{"formula": "MnIr3", "sg": "I4/mmm", "case": "neutral N interstitial, 32-atom cell, Ir-rich", "xc": "r²SCAN+rVV10", "remark": "doubtful: it includes the strain energy of another functional's geometry", "formation enthalpy [eV]": 2.43}
{"formula": "La3Rh9B2Ge", "sg": "P-3m1", "case": "neutral Va_Rh center (14-fold site), 30-atom supercell, elemental reference states", "xc": "DFT (PBEsol)", "formation enthalpy [eV]": 1.10}
{"formula": "Hf2GaAl3", "sg": "R-3m", "case": "neutral Al_Hf center, 24-atom supercell, elemental reference states", "xc": "rev-vdW-DF2", "remark": "doubtful: it includes the strain energy of another functional's geometry", "formation enthalpy [eV]": 1.71}
{"formula": "W4Mo", "sg": "I4/m", "case": "neutral Va_W center, W-rich environment, 25 atoms per supercell", "xc": "PET-OMat-S (machine-learned potential)", "formation enthalpy [eV]": 3.25}
{"formula": "GaAlBN3", "sg": "Cc", "case": "neutral B_Al center, 36-atom supercell, elemental reference states", "xc": "DFT (r2SCAN)", "formation enthalpy [eV]": 1.79}
{"formula": "Sn2GeSiO8", "sg": "P2/m", "case": "neutral Si-on-Sn antisite, 48-atom cell, from the pure elements", "xc": "DFT (PBEsol)", "formation enthalpy [eV]": -2.67}
{"formula": "Ge2Sb4STe7", "sg": "Cm", "case": "neutral S_Ge center (6-fold site), 42-atom supercell, elemental reference states", "xc": "rVV10", "formation enthalpy [eV]": 1.05}
{"formula": "GeSi6C6Sn", "sg": "Cm", "case": "neutral Va_Si center (site 2 of 6), 28-atom supercell, elemental reference states", "xc": "DFT (PBEsol)", "remark": "doubtful: it relaxed to a cell whose proportions differ from the given one's by over 8%", "formation enthalpy [eV]": 0.75}
{"formula": "Mn3Ga4", "sg": "R-3m", "case": "neutral Va_Ga center (11-fold site), Ga-rich environment, 28 atoms per supercell", "xc": "optPBE-vdW", "remark": "doubtful: it includes the strain energy of another functional's geometry", "formation enthalpy [eV]": 1.52}
{"formula": "AuCu3-type PuAl3", "case": "neutral Va_Al center, Pu-rich environment, 32 atoms per supercell", "xc": "DFT (PBEsol)", "formation enthalpy [eV]": 1.69}
{"formula": "Al4P3As", "sg": "Amm2", "case": "neutral P interstitial, 32-atom cell, from the pure elements", "xc": "hybrid DFT (HSE06)", "remark": "doubtful: it includes the strain energy of another functional's geometry", "formation enthalpy [eV]": 3.76}
{"formula": "Sc3PtC", "sg": "Imma", "case": "neutral Pt vacancy, 30-atom cell, from the pure elements", "xc": "PET-OMAD-S (machine-learned potential)", "formation enthalpy [eV]": 2.72}